DFT results

MnAuSn in F-43m / r2SCAN / electrons per atom (filled shells, Sn 5p) 3.2 / band centre from the Fermi level (filled shells, Sn 5p) -3.10 eV
GaSiAsTe in P3m1 / r2SCAN+rVV10 shifted to the HSE06 gap / calculated onset above band gap 0.94 eV / onset of direct absorption at 10 per μm 2.38 eV / direct absorption at 589 nm 2.7 per μm / efficiency of an ideal solar cell 0.5 μm thick by direct absorption 15.3 %